compound	case	theory	result
aqueous [Ru(C3H2O4)2(H2O)2]⁻	octahedral, doublet, ligand bound by 4 carboxyl O; ligand, in any protonation state: malonate	B3LYP-D4/C-PCM with no outer waters	O–H distance for the bond involving the most positive hydrogen atom 0.973 Å; zero point energy EZP 423.2 kJ/mol; coordination number of ruthenium 6
[Ga(C2H3O2)2(H2O)4]⁺(aq)	octahedral, singlet, ligand bound by 2 carboxyl O; ligand, in any protonation state: acetate	B3LYP-D4/C-PCM with no outer waters	O–H distance for the bond involving the most positive hydrogen atom 0.973 Å; zero point energy EZP 531.7 kJ/mol; coordination number of gallium 6
[Zn(NO3)(OH)(H2O)3] in water	distorted octahedral, singlet, ligand bound by 2 O; ligand, in any protonation state: nitrate	B3LYP-D4/C-PCM with no outer waters	O–H distance for the bond involving the most positive hydrogen atom 0.972 Å; zero point energy EZP 264.0 kJ/mol; coordination number of zinc 6
[RuF2(OH)3(H2O)]2− in water	octahedral, doublet	B3LYP-D4/C-PCM with no outer waters	O–H distance for the bond involving the most positive hydrogen atom 0.972 Å; zero point energy EZP 173.6 kJ/mol; coordination number of ruthenium 6
[Y(C6H4O2)(H2O)7]⁺(aq)	capped square antiprismatic, singlet, ligand bound by 2 phenolic O; ligand, in any protonation state: catecholate	B3LYP-D4/C-PCM with no outer waters	O–H distance for the bond involving the most positive hydrogen atom 0.970 Å; zero point energy EZP 670.0 kJ/mol; coordination number of yttrium 9
aqueous [TiO(OH)3]⁻ ion	tetrahedral, singlet	B3LYP-D4/C-PCM with no outer waters	O–H distance for the bond involving the most positive hydrogen atom 0.968 Å; zero point energy EZP 104.2 kJ/mol; coordination number of titanium 4
[Hf(C2H5NO2)(OH)4(H2O)] in water	distorted octahedral, singlet, ligand bound by 1 carboxyl O, protonated at amine N; ligand, in any protonation state: glycinate	B3LYP-D4/C-PCM with no outer waters	O–H distance for the bond involving the most positive hydrogen atom 0.971 Å; zero point energy EZP 405.0 kJ/mol; coordination number of hafnium 6
aqueous [SbCl5(H2O)]	octahedral, singlet	B3LYP-D4/C-PCM with no outer waters	O–H distance for the bond involving the most positive hydrogen atom 0.977 Å; zero point energy EZP 81.6 kJ/mol; coordination number of antimony 6
aqueous [AsO2(OH)2]⁻ ion	tetrahedral, singlet	B3LYP-D4/C-PCM with no outer waters	O–H distance for the bond involving the most positive hydrogen atom 0.973 Å; zero point energy EZP 85.8 kJ/mol; coordination number of arsenic 4
[Cd(C2H3O2)(H2O)6]⁺(aq)	pentagonal bipyramidal, singlet, ligand bound by 1 carboxyl O; ligand, in any protonation state: acetate	B3LYP-D4/C-PCM with no outer waters	O–H distance for the bond involving the most positive hydrogen atom 0.972 Å; zero point energy EZP 512.4 kJ/mol; coordination number of cadmium 7
[Co(CHO2)(H2O)5]⁺(aq)	octahedral, quartet, ligand bound by 1 carboxyl O; ligand, in any protonation state: formate	B3LYP-D4/C-PCM with no outer waters	O–H distance for the bond involving the most positive hydrogen atom 0.971 Å; zero point energy EZP 383.1 kJ/mol; coordination number of cobalt 6
aqueous [Ta(O2)(OH)3(H2O)2]	distorted pentagonal bipyramidal, singlet, ligand bound by 2 O; ligand, in any protonation state: peroxide	B3LYP-D4/C-PCM with no outer waters	O–H distance for the bond involving the most positive hydrogen atom 0.972 Å; zero point energy EZP 247.2 kJ/mol; coordination number of tantalum 7
[Ni(C4H5NO4)(H2O)3] in water	octahedral, triplet, ligand bound by 1 amine N and 2 carboxyl O; ligand, in any protonation state: iminodiacetate	B3LYP-D4/C-PCM with no outer waters	O–H distance for the bond involving the most positive hydrogen atom 0.971 Å; zero point energy EZP 458.6 kJ/mol; coordination number of nickel 6
[Ti(C2H4NO2)(OH)3(H2O)] in water	distorted octahedral, singlet, ligand bound by 1 O on N and 1 carbonyl O, protonated at amide N; ligand, in any protonation state: acetohydroxamate	B3LYP-D4/C-PCM with no outer waters	O–H distance for the bond involving the most positive hydrogen atom 0.971 Å; zero point energy EZP 343.1 kJ/mol; coordination number of titanium 6
aqueous [Zr(H2PO4)(OH)(H2O)6]²⁺	dodecahedral, singlet, ligand bound by 1 phosphoryl O, protonated at phosphoryl O ×2; ligand, in any protonation state: phosphate	B3LYP-D4/C-PCM with no outer waters	O–H distance for the bond involving the most positive hydrogen atom 0.972 Å; zero point energy EZP 533.2 kJ/mol; coordination number of zirconium 8
[SnCl(OH)3(H2O)2] in water	distorted octahedral, singlet	B3LYP-D4/C-PCM with no outer waters	O–H distance for the bond involving the most positive hydrogen atom 0.973 Å; zero point energy EZP 232.4 kJ/mol; coordination number of tin 6
[Bi(SO4)(H2O)6]⁺(aq)	capped trigonal prismatic, singlet, ligand bound by 1 sulfuryl O; ligand, in any protonation state: sulfate	B3LYP-D4/C-PCM with no outer waters	O–H distance for the bond involving the most positive hydrogen atom 0.973 Å; zero point energy EZP 426.0 kJ/mol; coordination number of bismuth 7
aqueous [Pb(C3H2O4)(H2O)3]	distorted seesaw, singlet, ligand bound by 1 carboxyl O; ligand, in any protonation state: malonate	B3LYP-D4/C-PCM with no outer waters	O–H distance for the bond involving the most positive hydrogen atom 0.971 Å; zero point energy EZP 335.2 kJ/mol; coordination number of lead 4
[Si(C7H5O3)(OH)3] in water	tetrahedral, singlet, ligand bound by 1 carboxyl O, protonated at phenolic O; ligand, in any protonation state: salicylate	B3LYP-D4/C-PCM with no outer waters	O–H distance for the bond involving the most positive hydrogen atom 0.969 Å; zero point energy EZP 398.2 kJ/mol; coordination number of silicon 4
[Mg(SO4)(H2O)5] in water	octahedral, singlet, ligand bound by 1 sulfuryl O; ligand, in any protonation state: sulfate	B3LYP-D4/C-PCM with no outer waters	O–H distance for the bond involving the most positive hydrogen atom 0.970 Å; zero point energy EZP 368.0 kJ/mol; coordination number of magnesium 6
[SnCl2(OH)2(H2O)2] in water	octahedral, singlet	B3LYP-D4/C-PCM with no outer waters	O–H distance for the bond involving the most positive hydrogen atom 0.974 Å; zero point energy EZP 202.7 kJ/mol; coordination number of tin 6
aqueous [RuF4(H2O)2]	octahedral, triplet	B3LYP-D4/C-PCM with no outer waters	O–H distance for the bond involving the most positive hydrogen atom 0.975 Å; zero point energy EZP 156.3 kJ/mol; coordination number of ruthenium 6
[Cu(C2H7O7P2)(H2O)4]⁺(aq)	octahedral, doublet, ligand bound by 1 alcohol OH and 1 phosphoryl O, protonated at coordinated alcohol O and phosphoryl O ×3; ligand, in any protonation state: 1-hydroxyethane-1,1-diphosphonate	B3LYP-D4/C-PCM with no outer waters	O–H distance for the bond involving the most positive hydrogen atom 0.974 Å; zero point energy EZP 574.9 kJ/mol; coordination number of copper 6
[Ti(SO4)(H2O)5]²⁺ complex in water	pentagonal bipyramidal, singlet, ligand bound by 2 sulfuryl O; ligand, in any protonation state: sulfate	B3LYP-D4/C-PCM with no outer waters	O–H distance for the bond involving the most positive hydrogen atom 0.975 Å; zero point energy EZP 378.9 kJ/mol; coordination number of titanium 7